First-principles data

Calculations on the (1 0 0) face of Ag4Al3 (space group Immm) (film thickness 6.1 Å) with PBEsol yield a surface formation energy of 1.18 J/m².
With r2SCAN, we obtain for the (10-10) surface of Co5Ni (space group P-62m) (7.4 Å film) a mean nearest-neighbour (NN) spacing of 2.380 angstrom, an extent of the slab's atomic coordinates along the surface normal of 6.018 angstrom and a shortest nearest-neighbor distance of 2.375 angstrom.
Calculations on the point defect Sb_Si (site 2 of 2) in α-SrSiO3 (space group C2/c) (substitution level 1/6) with DD-RSH-CAM (remark: doubtful) yield a calculated max. energy gap near EF of 4.659 eV.
With r2SCAN+rVV10, we obtain for the point defect V_Cd (q = 0) (site 2 of 3) in Cd3HgZn2Se6 (space group Cm) (supercell size: 36 atoms) (remark: doubtful: the moment doesn't fit the electron count, so bands are partly filled on this k-mesh) a total magnetic moment per cell of 0.500 μB and a maximum spin magnetic moment on a single atom of 0.070 μB.
Calculations on the (0 1 0) face of Ta5W (space group Cmmm) (film thickness 13.8 Å) with vdW-DF yield a N(E) within ~0.2 eV of EF of 1.227 states/eV per atom.
With r2SCAN, we obtain for the (0 0 1) face of MoSn2O6 (space group P42/mnm) (film thickness 4.9 Å) a work function Φ of 5.39 eV.
With PBEsol, we obtain for the point defect V_Ta (q = 0) in LaTa2N4 (space group Cmcm) (supercell size: 42 atoms) a N(E) within ~0.4 eV of EF of 0.057 states/eV per atom.
With r2SCAN+rVV10, we obtain for Ru substituting for Ge in chalcopyrite CdGeAs2 (space group I-42d) (10% Ru) a calculated max. energy gap near EF of 0.318 eV and a calculated E_LUMO − E_HOMO of 0.318 eV. When undoped CdGeAs2 (I-42d) is measured, the band gap is 0.53 eV (0 K).